Calculated properties

Q: What does HSE06 give for hexagonal Mo1 Pt5 (space group P-62m)?
A: The computed energy band gap is 0.00 eV.

When CdO (Fm-3m) is measured, the optical gap is 2.29 eV (polycrystal, direct, Burstein-shifted, electron concentration 0.9 to 1.6e20 cm-3, photocurrent quantum yield spectra).
Task: estimate the PBEsol+D3 result for the (11-20) wurtzite CdO surface (5.4 Å thick).
Answer: computed energy band gap 0.92 eV

Task: estimate the r2SCAN result for the (001) tetragonal N2 Ti1 Zr1 surface (space group I41/amd) (4.4 Å thick).
Answer: computed energy band gap 0.00 eV

Task: estimate the r²SCAN+SOC result for the (100) orthorhombic S2 Sc3 Se1 surface (space group Immm) (7.4 Å thick).
Answer: computed energy band gap 0.00 eV

Task: estimate the TM result for cubic Pd4 Pt1 Zr1 (space group F-43m).
Answer: computed energy band gap 0.00 eV

Task: estimate the BEEF-vdW result for a (110) thin film of C3 Hf3 N2 Nb2 (≈9-Å-thick layer with the outermost C substituted by Ge, indices in the ordered crystal's lattice basis).
Answer: computed energy band gap 0.00 eV

In experiments on bulk In1 Pt3 (Cu3Au type, Pm-3m), the band gap is 0 eV (a metal, no gap).
Q: What does r2SCAN give for the (0001) hexagonal In1 Pt3 surface (space group P63/mmc) (9.2 Å thick)?
A: The computed energy band gap is 0.00 eV.

Q: What does HSE06 give for the (110) tetragonal Al2 Nb1 Rh1 Ru2 surface (space group P4mm) (4.3 Å thick)?
A: The computed energy band gap is 0.00 eV.

Q: What does HSE06 give for the (100) orthorhombic In2 Te1 surface (space group Cmcm) (8.7 Å thick)?
A: The computed energy band gap is 0.00 eV.

Q: What does HISS+SOC give for the (100) surface of Nb2Pd (space group Fmmm) (9.0 Å film)?
A: The computed energy band gap is 0.00 eV.

Task: estimate the revTPSS result for Sn3PtS8 (space group P2/m).
Answer: computed energy band gap 1.70 eV

Q: What does PBEsol give for the (11-20) hexagonal C2 P1 Si1 Zr4 surface (space group P-6m2) (5.0 Å thick)?
A: The computed energy band gap is 0.00 eV.

Q: What does HSEsol give for a (110) thin film of Bi1 Ca1 Cu1 (~9 Å thick, outermost Ca replaced by Mg)?
A: The computed energy band gap is 0.27 eV.

Task: estimate the HISS result for the (010) surface of Fe2Pt3Al (space group Cmmm) (5.8 Å film).
Answer: computed energy band gap 0.00 eV

Task: estimate the HSE12 result for Cd3HgSe2S2 (space group Amm2).
Answer: computed energy band gap 1.52 eV

Task: estimate the HSE06 result for the (110) tetragonal Ir5 Ru4 surface (space group I4/mmm) (11.4 Å thick).
Answer: computed energy band gap 0.00 eV

Task: estimate the HSE06 result for MgCdSeTe (space group Cc).
Answer: computed energy band gap 2.29 eV

Q: What does HSE06 give for the (100) tetragonal Cd3 Hg2 S4 Se1 surface (space group I-4m2) (4.2 Å thick)?
A: The computed energy band gap is 2.29 eV.

Q: What does HSE06 give for a (110) thin film of As1 B1 (~12 Å thick)?
A: The computed energy band gap is 0.88 eV.

Task: estimate the HISS+SOC result for cubic Cs2 F6 Rb1 Sc1 (space group Fm-3m).
Answer: computed energy band gap 9.73 eV

Q: What does PBEsol give for monoclinic Ag1 Co4 Mn1 Se3 Te5 (space group Cm)?
A: The computed energy band gap is 0.00 eV.

Task: estimate the r2SCAN result for the (110) surface of B2 ZrCo (space group Pm-3m) (13.3 Å film) (remark: not the ground state).
Answer: computed energy band gap 0.00 eV

Task: estimate the r2SCAN result for a (100) thin film of Ba1 Bi1 In3 (~7 Å thick, outermost In replaced by Ga).
Answer: computed energy band gap 0.00 eV

Task: estimate the PBEsol result for the (110) tetragonal Co5 Fe2 Ni2 Si1 surface (space group P4/mmm) (3.5 Å thick).
Answer: computed energy band gap 0.00 eV